Calculated properties

r2SCAN meta-GGA run on AlIn2As3 in I-4m2, (100) face, slab thickness = 4.2 Å finished: mean distance to the nearest neighbour = 2.501 Å, shortest distance between two atoms = 2.390 Å
DFT (PBE) run on BaPtGe in P213, (001) surface, 13.7 Å film finished: mean distance to the nearest neighbour = 2.688 Å, distance between the film's outermost nuclei = 12.11 Å, shortest distance between two atoms = 2.406 Å
DFT (PBEsol) run on Si2CGe in P63mc, (11-20) face, slab thickness = 5.1 Å finished: mean distance to the nearest neighbour = 1.988 Å, distance between the film's outermost nuclei = 4.673 Å, shortest distance between two atoms = 1.784 Å
DFT (PBE) run on NiPtSi2 in Pmn21, (100) face, slab thickness = 3.5 Å finished: mean distance to the nearest neighbour = 2.248 Å, distance between the film's outermost nuclei = 1.780 Å, shortest distance between two atoms = 2.202 Å
DFT (PBEsol) run on Mn2BaSb2 in I4/mmm, (101) face, slab thickness = 4.2 Å (remark: not the ground state) finished: mean distance to the nearest neighbour = 2.747 Å, distance between the film's outermost nuclei = 3.153 Å, shortest distance between two atoms = 2.578 Å
DFT (PBEsol) run on CoNiGeSi in P21, (001) surface, 9.0 Å film finished: mean distance to the nearest neighbour = 2.282 Å, distance between the film's outermost nuclei = 8.415 Å, shortest distance between two atoms = 2.186 Å
r2SCAN meta-GGA run on Au in Fm-3m, (001) surface, 6.2 Å film finished: mean distance to the nearest neighbour = 2.908 Å, distance between the film's outermost nuclei = 4.079 Å, shortest distance between two atoms = 2.908 Å
PBE+D3(BJ) run on Ga4Te2SeS in Pm, nanosheet, 1-layer-thick film finished: mean distance to the nearest neighbour = 2.475 Å, height between the outermost atoms = 5.147 Å, lattice constant a = 3.893 Å, lattice constant b = 6.692 Å